hybrid DFT (HSE06) gives Lu2NiZnO6 (space group C2/m, No. 12) (remark: doubtful) a hole mass (harmonic mean over directions) of 0.952 m_e.
PBEsol+D3 predicts that Cd3ZnS4 (space group P-43m) has a hole mass (harmonic mean over directions) of 0.289 m_e.
DFT (r2SCAN) gives gallium vanadate (GaVO4) (space group Pnc2, No. 30) (remark: doubtful) a hole mass (harmonic mean over directions) of 2.444 m_e.
SCAN predicts that chalcopyrite magnesium germanium phosphide ((001) biaxial strain, ε = +1%) has a hole mass (harmonic mean over directions) of 0.296 m_e, an energy relative to the unstrained cell of 1.113 meV/atom and a mean in-plane stress, positive in tension of 0.826 GPa.
DFT (PBEsol) gives KLi2IrH6 (space group P-3m1, No. 164) (remark: doubtful: two programs disagree under PBEsol) a hole mass (harmonic mean over directions) of 1.401 m_e.
BLYP predicts that ZnSnBr6 (space group R-3, No. 148) has a hole mass (harmonic mean over directions) of 0.484 m_e, a shear modulus (Hill average) of 9.38 GPa, a Young's modulus (Hill average) of 23.83 GPa, an elastic constant C11 of 24.77 GPa and an elastic constant C12 of 7.74 GPa.
TM gives PdS5 (space group C2/m, No. 12) a hole mass (harmonic mean over directions) of 0.258 m_e.
DFT (PBEsol) predicts that K3MgZn2Sb3O12 (space group C2, No. 5) (remark: doubtful) has a hole mass (harmonic mean over directions) of 4.193 m_e.
EV93 predicts that CaK2I4 (space group C2/m, No. 12) has a hole mass (harmonic mean over directions) of 1.068 m_e.
rSCAN predicts that AuC6F5 (space group Cmcm, No. 63) (remark: doubtful) has a hole mass (harmonic mean over directions) of 0.734 m_e.
rev-vdW-DF2 predicts that C26H10F4S4 (space group P21/c) (at 2 GPa) (remark: doubtful: the cell isn't fully relaxed) has a hole mass (harmonic mean over directions) of 3.808 m_e.
mTASK gives Cs2SnCl2At2 (space group I4/mmm, No. 139) (at 2 gigapascals) a hole mass (harmonic mean over directions) of 0.266 m_e.